DFT results

## MoO₂Cl₂* → MoOCl₂* + O* on Mo(321) already carrying 16.2 × 10¹⁴ B adatoms/cm², 1.11 nm² surface supercell
rev-vdW-DF2 results
remark: the search may have missed a lower arrangement of the layer
d(Mo–O) at the transition state for the bond being cleaved: 2.49 Å
TS imaginary mode frequency with a frozen slab (absolute value): 183 cm^-1
Bader charge on the adsorbate in the transition state (net): -1.86 e
zero-point energy correction to the forward activation energy: -0.04 eV

## reaction MoO(OH)Br₂* → MoOBr₂* + OH* on Mo/Si-terminated tetragonal MoSi₂(110)
rev-vdW-DF2 results
d(Mo–O) at the transition state for the bond being cleaved: 2.59 Å
TS imaginary mode frequency with a frozen slab (absolute value): 121 cm^-1
Bader charge on the adsorbate in the transition state (net): -2.31 e
zero-point energy correction to the forward activation energy: 0.00 eV